DFT results

RPBE//rev-vdW-DF2 predicts that the decomposition of surface-bound Si2H6 to surface-bound SiH3SiH2 and H on Ir(211) with 12.8 coadsorbed F atoms per nm² (1.09 nm² surface supercell) (remark: not checked against measurements; the layer rearranges into a higher form than its reference, and a lower one may exist; a pose with a barely broken bond is lower; an adsorbed state may be short-lived; it may split as it lands; an adsorbate has partly split) has a ΔE_rxn (species adsorbed separately) of -0.70 eV. RPBE//rev-vdW-DF2 predicts that the reaction Si3H8* → SiH3SiH2* + SiH3* on Si-terminated C54-TiSi2(111) precovered with 4.4 CH3CH(CH3)O per nm² (1.36 nm² surface supercell) (remark: not checked against measurements; the surface itself rearranges; the layer rearranges into a lower form than its reference; an adsorbed state may be short-lived; it may split as it lands; the layer rearranges into a higher form than its reference, and a lower one may exist; the layer has a lower arrangement that the search missed; the search may have missed a lower arrangement of the layer) has a ΔE_rxn (species adsorbed separately) of 2.76 eV. RPBE//rev-vdW-DF2 gives the reaction Ti(N(CH3)2)2Cl2* + H* → Ti(N(CH3)2)2Cl* + HCl* on Si/Ti-terminated Ti5Si3(0001) (remark: this method puts whole depositions too far uphill; the program warned about an electronic state) a ΔE_rxn (species adsorbed separately) of 2.07 eV. RPBE//rev-vdW-DF2 gives the elementary step SiH4* + F* → SiH3* + HF* on HfSi(210) with Si termination (b < c < a setting) (remark: not checked against measurements) a ΔE_rxn (species adsorbed separately) of 1.37 eV. rev-vdW-DF2//r2SCAN+rVV10 gives the etch step Cl2(g) → Cl (on 1 O and 1 Ti) + Cl (on 1 Ti), with the surface's Ti-O parted (Cl2 breaking its Cl-Cl bond) on bare anatase TiO2(001) (1.28 nm² cell) (remark: not checked against measurements; the surface is metastable, as it has a lower form) a reaction energy referenced to the separated reactants of -0.97 eV. RPBE//rev-vdW-DF2 gives the elementary step Si3H8(ads) → SiH3SiHSiH3(ads) + H(ads) on CsCl-structured RuSi(110) terminated by both Ru and Si, at PF3 precoverage of 3.1 nm⁻² (0.97 nm² surface supercell) (remark: not checked against measurements; an adsorbate has partly split; it may split as it lands; an adsorbed state may be short-lived) a ΔE_rxn (species adsorbed separately) of -0.04 eV. rev-vdW-DF2 gives *CH3CH2CHC → *CH3CHCHC + *H over Rh(100) (remark: not checked against measurements) a ΔE_rxn (species adsorbed separately) of -0.16 eV. RPBE//rev-vdW-DF2 predicts that the reaction Ni(acac)2* → Ni(CH3C(O)CHC(CH2)O)(acac)* + H* on Ni/Si-terminated NiSi(010) (axes b < a < c) (acac: acetylacetonate) (remark: this method puts whole depositions too far uphill; may include a sideways shift of the top layer, which this method favours) has a ΔE_rxn (species adsorbed separately) of -0.53 eV. r2SCAN+rVV10//rev-vdW-DF2 predicts that the reaction H2* → 2 H* on Ru(0001) precovered with 1.9 hfac per nm² (1.59 nm² cell, hfac: hexafluoroacetylacetonate) (remark: not checked against measurements) has a ΔE_rxn (species adsorbed separately) of -0.84 eV. RPBE//rev-vdW-DF2 predicts that the reaction MoO(acac)2* → Mo(acac)2* + O* on Mo(111) (acac: acetylacetonate) (remark: this method puts whole depositions too far uphill) has a ΔE_rxn (species adsorbed separately) of 0.02 eV. RPBE//rev-vdW-DF2 gives the reaction Al(CH3CH(CH2)CH3)2(dmap)* → Al(CH3CH(CH2)CH3)(dmap)* + CH3CH(CH2)CH3* on Al/Cu-terminated η2-CuAl(001) (axes b < c < a) (dmap: 1-dimethylamino-2-propoxide) (remark: this method puts whole depositions too far uphill) a ΔE_rxn (species adsorbed separately) of -0.56 eV. r2SCAN on r2SCAN+rVV10 geometries predicts that the reaction P=O + H2 → P(H)-OH of one molecule with one P=O bond in BPSG dielectric containing three boron and two phosphorus atoms per 14 silicon atoms (represented by Si28B6P4O75) (one typical site, bond length 1.45 Å, first shell of attacked P: O at 1.45, 1.57, 1.57, 1.58 Å, first shell of double-bonded O: 1 P) (remark: the same calculation in r2SCAN+rVV10 missed its lab check on reaction energies; the glass is a bond-switching model) has an energy of the product minus that of the free molecule plus the empty glass of 0.78 eV. r2SCAN+rVV10 predicts that the etch step (*N)TiF3 + HCl(g) → *NH + TiClF3(g) (HCl breaking the last Ti-N back bond; once the site has reacted with 2 HF; Ti in place of the reacting Si atom; the site also has a dative bond to *NH; the site also has a dative bond to *NH2) on β-Si3N4(0001) surface with 6.0 NH2 groups and 6.0 NH groups per nm² (1.50 nm² supercell) (remark: not checked against measurements; the reference surface relaxed to a lower form) has a ΔE_rxn with reactants and products at infinite separation of -0.23 eV, an energy change on forming the adsorbed products from the separated reactants of -0.24 eV and an E_des of the gaseous product of 0.01 eV. rev-vdW-DF2 gives CHCHCHCHCHCH* + O* -> CHCHCHCHCCH* + OH* on W (110) (remark: not checked against measurements) a ΔE_rxn (species adsorbed separately) of 0.34 eV. ωB97M-V//r2SCAN+rVV10 gives the reaction SiH4(g) + H* → SiH3* + H2(g) (exchange with a surface group; the molecule's H atom bonds to the surface group's H atom, and the rest of the molecule stays on the surface) at a surface P atom on H-covered In0.5Ga0.5P(001)-2×2 (one H on each dimer, 1.28 nm² cell) (remark: not checked against measurements; one random arrangement of the alloy) an energy of the separated products relative to the separated reactants of -0.10 eV, a reaction energy ΔE, separated reactants → separated products, at the most favorable site found of -0.28 eV, a pre-desorption reaction energy, from separated reactants to adsorbed products of -0.15 eV and an energy required to desorb the gaseous product of 0.04 eV. rev-vdW-DF2//r2SCAN+rVV10 gives the reaction SiH2(g) → SiH2* (addition to dangling bonds; the Si atom bridges the two sites) at two bonded surface atoms (bare C and bare C) on otherwise H-covered diamond(110) (1.07 nm² cell) (remark: not checked against measurements; a structure isn't fully relaxed) an energy of reaction, from isolated reactants to product of -3.02 eV.